First-principles data

compound  space group  method  energy relative to the composition-weighted average of AgInGa$_4$S$_4$Se$_4$ and AgInGa$_4$Te$_4$Se$_4$ in their P-42m forms [meV atom⁻¹]
AgInGa$_4$Te$_2$S$_2$Se$_4$  P2  optB88-vdW  -1.002